Computed values

HISS predicts that a stack of Al-doped HfO2/SiO2 on Si(001) (interface 4, the lower (001) face of Si against SiO2) (remark: one small model of the interface; the same calculation in HSE06 missed its lab check) has a valence band offset, E_VBM(Si) − E_VBM(a-SiO2) of 4.32 eV and a conduction band offset, E_C(a-SiO2) − E_C(Si) of 2.81 eV.